crystal  space group  system  method  remark  result
Pd14InTe  P4/mmm, No. 123  -  DFT (r2SCAN)  -  calculated bandgap 0.00 eV
NbRuS4  C2/m, No. 12  -  r2SCAN+rVV10  -  density ρ 4.68 g/cm3; decomposition energy ΔEd (compound minus competing phases) 114 meV atom⁻¹; cohesive energy (E_coh) 5.16 eV atom⁻¹; electronic DOS g(EF) 0.17 per eV per atom
Ni2Pd11InTe4  P4/mmm  double counting: fixed, bands: pbesol, kelvin: 600  PBEsol+DMFT at 600 K with a fixed double counting, paramagnetic  -  DMFT spectral gap in the paramagnetic state 0.0 eV; mass renormalisation factor within DMFT 1.61; Sommerfeld parameter γ per f.u. in dynamical mean-field theory (DMFT) 28.6 mJ/(mol K²); max. long-lived local moment mz (DMFT, PM phase) 0.52 Bohr magnetons; maximum instantaneous local moment along a single axis (DMFT) 1.05 Bohr magnetons
zinc titanium nitride  Pna21, No. 33  -  DFT (r2SCAN)  -  bulk modulus K 171 GPa
VCr2Cu  P4/nmm, No. 129  -  DFT (r2SCAN)  -  density ρ 7.07 g/cm3; decomposition energy ΔEd (compound minus competing phases) 106 meV atom⁻¹; cohesive energy (E_coh) 3.78 eV atom⁻¹; electronic DOS g(EF) 0.71 per eV per atom
CrOsO4  Pnc2  -  DFT (r2SCAN)  -  rigidity modulus 117 GPa; modulus of elasticity 301 GPa
TeSe2  C2, No. 5  -  diffusion Monte Carlo on cohesion (with LDA's fixed nodes)  -  DMC cohesive energy 2.44 eV atom⁻¹
Fe4CoB3  Fmm2, No. 42  -  DFT (r2SCAN)  -  bulk modulus K 228 GPa
ZnNiGeO4  Imma, No. 74  -  r2SCAN+U  -  total magnetic moment per atom 0.00 μ_B/atom
Cu9Co8Se16  I-42m  -  DFT (PBEsol)  -  bulk modulus K 45 GPa
Sc2VTe5  R-3m  -  r2SCAN+rVV10  -  density ρ 5.54 g/cm3; decomposition energy ΔEd (compound minus competing phases) 133 meV atom⁻¹; cohesive energy (E_coh) 4.21 eV atom⁻¹; electronic DOS g(EF) 0.30 per eV per atom
TeS7  P21/c  light: 450, lifetime: 1, gap: HSE06, bands: semilocal, shift: -0.3  a photovoltaic cell's simulation (drift-diffusion from r2SCAN+rVV10 and HSE06, with an input set by hand)  with an input set by hand  optical-to-electrical conversion efficiency under 450 nm laser irradiation 50.1 %; Voc (450 nm laser) 1.69 V; short-circuit current per unit incident power under 450 nm laser illumination 347 mA/W; fill factor under 450 nm laser illumination 85 %
BaSrTiF6  P2/c, No. 13  -  r2SCAN+U  -  volume per atom 16.8 Å³ per atom
Au2MoS4  I-4, No. 82  -  r2SCAN+rVV10  -  formation energy per atom -0.21 eV atom⁻¹
Mn3AlB(110) slab  Pm-3m, No. 221  -  DFT (r2SCAN)  -  WF 3.67 eV
Fe4In2O9  R-3c  -  r2SCAN+U  -  formation energy per atom -1.74 eV atom⁻¹